Computed values

r2SCAN+rVV10 gives a C atom (in C2F3O2; bonded to 3 F and C) of the adsorbed product of the step OH* + CF3COOH → O2CCF3* + H2O on hydroxylated bixbyite Y2O3(111), with 3.1 bridging OH per nm² (coverage 0.52 per nm²) (remark: the product may have lower forms) a smallest bonded C–F distance of 1.33 Å, a distance from C to its farthest bonded F neighbor of 1.37 Å, a C–C bond length of 1.56 Å and a z − z(top heavy atom of the adsorbate-free surface) of 1.4 Å.